DFT results

With r2SCAN+D3(BJ), we obtain for C₆H₈N₂O₂ (space group P2₁/c, monoclinic) (under 6 GPa pressure) (remark: without LO-TO splitting) a highest optical phonon frequency at Γ of 3232 cm⁻¹.

With PET-OMAD-S+D3(BJ) (machine-learned potential), we obtain for LuNaTe₂ (space group R3̄m, rhombohedral) (remark: without LO-TO splitting) a highest optical phonon frequency at Γ of 172 cm⁻¹.

Calculations on Tl₂AsBi (space group I4̄2d, tetragonal) with SevenNet-0 (machine-learned potential) (remark: without LO-TO splitting) yield a highest optical phonon frequency at Γ of 158 cm⁻¹.

Calculations on Pb₄GeS₂Se₃ (space group R3̄m, rhombohedral) with PET-OMat-S (machine-learned potential) (remark: without LO-TO splitting) yield a highest optical phonon frequency at Γ of 221 cm⁻¹.